ordered Ba₀.₅Sr₀.₅TiO₃ (No. 107) by SevenNet-0+D3(BJ) (machine-learned potential) (remark: doubtful: the cell and its end members may not have kept one structure) → mixing energy relative to BaTiO₃ and SrTiO₃ in the P4mm structure 9.271 meV/atom